With rev-vdW-DF2, we obtain for Rh(Me-amd)(CO)2 adsorbed on Rh(111) precovered with 7.6 CO per nm² (1.57 nm² cell, Me-amd: N,N'-dimethylacetamidinate) a shortest bond from adsorbate Rh to surface Rh of 2.56 Å, a shortest bond from adsorbate N to surface Rh of 2.08 Å, a shortest bond from adsorbate C to surface Rh of 1.96 Å, a longest C-N bond length within the adsorbate of 1.48 Å, a longest Rh-C bond length within the adsorbate of 2.45 Å and a C-C bond length within the adsorbate of 1.50 Å.